Calculated properties

crystal, space group, case, method, calculated bandgap [eV], experimental value
2H-niobium(IV) sulfide, -, "free-standing 2D crystal, 2-layer-thick film", rSCAN, 0.00, "bulk NbS2 (2H, P63/mmc): band gap 0 eV (a metal, no gap)"
YAP (yttrium monoaluminate), -, "(100) facet, d_slab = 5.3 Å", HSE06@PBE, 4.85, -
Ru2Si3WZr3, "Amm2, #38", -, WC, 0.00, -
AlLuNiRe, "F-43m, #216", -, vdW-DF, 0.00, -